Calculated properties

Crystal & Symmetry & Case & Functional & Remark & Result \\
\hline
LiAuP$_{2}$ & No. 9 & copper-on-gold substitution (CuAu), 1 in 10 & r²SCAN & - & a-axis length 6.400 Å; cell parameter along the b axis 9.651 Å; lattice parameter c 5.439 Å; average bond length at the dopant site (2 nearest neighbors) 2.251 Å; ΔV$_{atom}$/V$_{atom}$ -0.978 % \\
RuCuGa2 & P4/mmm & - & GGA-PBEsol & - & wavenumber of the lowest-lying optical phonon at the Brillouin zone centre (negative if imaginary) 108.2 cm-1 \\
YZrAs & - & (100) film, about 8 Å thick (on the ordered crystal's own axes), with Tb for the outermost Y & GGA-PBEsol & - & nearest-neighbor distance averaged over all atoms 2.841 Å; out-of-plane distance between the outermost atoms 6.318 Å; shortest interatomic distance between a substituted site and the remainder of the film 2.929 Å \\
Ba$_{5}$Ag & No. 123 & - & r2SCAN+SOC & - & formation energy -0.06 eV/atom \\
Pt$_{3}$In & No. 12 & neutral hydrogen interstitial (H$_{\mathrm{i}}$), 32-atom cell, In-rich & BLYP & doubtful: it includes the strain energy of another functional's geometry & formation energy E$_{f}$ 0.75 eV \\
Cs$_{2}$HgF$_{6}$ & No. 225 & (110) surface plane, 6.4 Å film & HSE & doubtful: it includes the strain energy of another functional's geometry & surface energy σ -0.03 J/m^2 \\
Y$_{4}$SiSeS$_{2}$ & No. 10 & zirconium-on-yttrium substitution (ZrY) (next to 3 S, 1 Se and 2 Si), 1 in 16 & HSE & - & near-Fermi-level density of states (DOS, window half-width ≈ 0.4 eV) 0.287 states/eV per atom \\
TaMn & - & (110) film, about 13 Å thick, with Fe for the outermost Mn & r²SCAN & - & work function φ 4.72 eV \\
ordered Sn$_{0.5}$Ge$_{0.5}$S$_{0.5}$Se$_{1.5}$ & No. 156 & antimony-on-germanium substitution (SbGe) (next to 6 Se), 1 in 6 & BEEF-vdW & doubtful & total spin magnetic moment of the cell 0.194 μ_B; max. atomic spin moment m$_{s}$ 0.020 μ_B \\
Ti$_{3}$Nb$_{2}$Ru$_{5}$ & No. 2 & zirconium-on-niobium substitution (ZrNb), 1 in 6 & r²SCAN & - & a-axis length 3.096 Å; cell parameter along the b axis 6.950 Å; lattice parameter c 6.996 Å; average bond length at the dopant site (14 nearest neighbors) 2.914 Å; ΔV$_{atom}$/V$_{atom}$ 0.727 % \\
Hf3C2Sb & P63/mmc & neutral Sb-on-Hf antisite (3-fold site), 48-atom cell, from the pure elements & HSE & doubtful: it includes the strain energy of another functional's geometry & formation energy E$_{f}$ 5.05 eV \\
BaSn$_{2}$Te$_{3}$ & No. 15 & (010) surface plane, 9.9 Å film & r²SCAN & - & conduction band minimum below the vacuum level 3.27 eV \\
Sc2C & R-3m & - & HSE & doubtful: the average over energy may be far from the value at the Fermi level itself, and can even change the other way & near-Fermi-level density of states (DOS, window half-width ≈ 0.4 eV) 0.321 states/eV per atom \\
Pd$_{3}$PtO$_{2}$Cl$_{4}$ & No. 12 & - & BLYP & doubtful: it includes the strain energy of another functional's geometry & mixing enthalpy with respect to I41/amd Pd$_{2}$OCl$_{2}$ and I41/amd Pt$_{2}$OCl$_{2}$ -4.874 meV/atom \\
Mg2AuSn & P4/mmm & (110) surface, 13.8 Å film & HSE & - & theoretical energy gap 0.00 eV \\
Ba2SrNb2O8 & R-3m & - & SevenNet-l3i5+D3(BJ) (machine-learned potential) & - & formation energy -2.86 eV/atom \\
Ba$_{2}$Pt$_{6}$SiAs & No. 166 & (11-20) surface plane, 6.7 Å film & HISS & - & theoretical energy gap 0.00 eV \\
Pt6Ge3Si & Amm2 & (010) surface, 3.5 Å film & HSE03 & - & conduction band minimum below the vacuum level 4.72 eV \\
Sc$_{2}$IrAl & No. 225 & neutral missing aluminum atom (VAl), 32-atom cell, from the pure elements & r²SCAN & - & formation energy E$_{f}$ 0.56 eV \\
ordered Sr$_{0.5}$Ca$_{0.5}$Ag$_{2}$GeS$_{4}$ & No. 16 & - & HSE & - & onset of the high-absorption region (α ≥ 10/μm) 3.570 eV; R at 589 nm 18.17 %; real refractive index (589 nm) 2.486; 589 nm extinction coefficient 0.005; real refractive index (193 nm) 2.566; 193 nm extinction coefficient 1.429 \\
LaCu$_{2}$Zn$_{2}$ & No. 139 & manganese-on-copper substitution (MnCu), 1 in 10 & HISS & - & near-Fermi-level density of states (DOS, window half-width ≈ 0.4 eV) 0.538 states/eV per atom; degree of spin polarisation around E$_{F}$ -4.80 %; total spin magnetic moment of the cell 4.13 μ_B; max. atomic spin moment m$_{s}$ 4.559 μ_B \\
Sc$_{4}$BiAsSe$_{2}$ & No. 10 & phosphorus-on-selenium substitution (PSe) (site 2 of 2), 1 in 8 & r²SCAN & - & energy of substitution -0.14 eV \\
NaMnSi$_{2}$O$_{6}$ pyroxene & - & tin-on-manganese substitution (SnMn), 1 in 4 & HSE & - & theoretical widest DOS gap near the Fermi level E$_{F}$ 2.098 eV; theoretical energy of the lowest unoccupied state relative to the highest occupied state 2.098 eV; total spin magnetic moment of the cell 13 μ_B; max. atomic spin moment m$_{s}$ 4.337 μ_B \\
TiFe2In & P4/mmm & - & r²SCAN & doubtful & magnetic moment 0.84 Bohr magnetons per atom \\